Calculated properties

B3 zinc oxide; PBEsol; effective mass of electrons 0.12 mₑ [experiment: ZnO (phase not stated): electron mass 0.24 m_e (single crystal, bare mass, magnetic field perpendicular to c, cyclotron resonance)]
InAlSb₂ (space group P4̄m2), lattice parameters set to GaAlSb₂ values; r2SCAN; effective mass of electrons 0.26 mₑ
ScAlN₂ (space group P4̄m2), lattice parameters set to GaAlN₂ values; LDA; effective mass of electrons 0.56 mₑ
zinc-blende indium phosphide, +2% isotropic strain within the (111) plane; r2SCAN; effective mass of electrons 0.06 mₑ [experiment: unstrained InP (cubic, F-43m): electron mass 0.08 m_e]
calcium tungstate (space group I4₁/amd); PBEsol; effective mass of electrons 1.12 mₑ
sylvite (potassium chloride), at a pressure of 8 GPa; LDA; effective mass of electrons 0.54 mₑ [experiment: KCl (Fm-3m) at ambient pressure: electron mass 0.922 m_e (polaron mass, low temperature, cyclotron resonance)]
LiPN₂ (space group I4̄2d), at a pressure of 15 GPa; PBEsol; effective mass of electrons 0.42 mₑ
B1 calcium sulfide, +2.4% uniaxial deformation along [001]; PBE+D3(BJ) (remark: doubtful); effective mass of electrons 0.42 mₑ